First-principles data

Crystal & Space group & Functional & Remark & Formation energy per atom [eV atom⁻¹] & experiment \\
\hline
ZrCu2Zn & Fm-3m & RPA@r²SCAN & - & -0.24 & - \\
Ag3PdAuSn & P1 & PET-OMat-S (machine-learned potential) & - & -0.15 & - \\
scheelite LuNbO4 & I41/a & PBEsol & - & -3.24 & - \\
WTi4C5 & P-6m2 & mBEEF & doubtful: it includes the strain energy of another functional's geometry & -0.20 & - \\
Na3PTe4 & I-43m & PBEsol & - & -0.47 & - \\
Ni2GaAl & Fm-3m & PET-OMat-S (machine-learned potential) & - & -0.51 & - \\
HfZrPtS6 & P3m1 & r²SCAN+rVV10 & - & -1.42 & - \\
SnS2 & P21 & r²SCAN & - & -0.36 & SnS2 (P-3m1): formation enthalpy = -36.7 kcal/mol (298 K) \\
Au5ZnAl2 & Cmmm & SevenNet-l3i5 (machine-learned potential) & doubtful: it relaxed to a cell whose proportions differ from the given one's by over 8% & -0.27 & - \\
K2NaAu3C6 & C2/m & PBEsol & - & 0.28 & - \\
LaYMn2Os2P4 & C222 & MACE-MPA-0 (machine-learned potential) & - & -0.86 & - \\
WNbS2Se2 & R3m & rVV10 & - & -0.81 & - \\
LiK3S2 & P-4m2 & MACE-MPA-0 (machine-learned potential) & - & -0.99 & - \\
InGa6P5As2 & R3m & r²SCAN+D3(BJ) & doubtful: it includes the strain energy of another functional's geometry & -0.45 & - \\
NbPdZn2 & P4/mmm & PET-OMat-S (machine-learned potential) & - & -0.28 & - \\
In2GeS & R-3m & r²SCAN & - & -0.20 & - \\
Ba3SrO4 & Pm-3m & r²SCAN & - & -2.78 & - \\
YAlCO & R-3m & r²SCAN & - & -1.89 & - \\
K2AlF5 & P4/mmm & WC & - & -3.24 & - \\
RbCdIrI4Cl2 & C2 & r²SCAN+D3(BJ)-ATM+SOC & - & -1.03 & - \\
As2ZrO5 & Cmc21 & PBEsol & - & -1.99 & - \\
Mg4Au4Al3Ga & P-43m & AM05 & - & -0.32 & - \\
Hf2Nb2CN2 & Imm2 & HSE06 & - & -1.14 & - \\
Zr2NTe & P63/mmc & PBEsol & - & -1.34 & - \\
RbLiMgO2 & C2/m & MACE-MPA-0 (machine-learned potential) & - & -2.02 & - \\
TiZr2S2Se4 & C2/m & rVV10 & - & -1.35 & - \\
CsNbTeO6 & P312 & r²SCAN & - & -1.98 & - \\
InB2AlP4 & Pm & HSE06 & - & -0.09 & - \\
RuAuBi2O6 & R3 & WC & doubtful: it includes the strain energy of another functional's geometry & -0.85 & - \\
Zn2MgAl2 & I4/mmm & PBEsol & - & -0.02 & - \\
LaLuZrGa2 & I-4m2 & PBEsol & - & -0.41 & - \\
TaNb2Ti2N5 & P3m1 & r²SCAN & - & -1.44 & - \\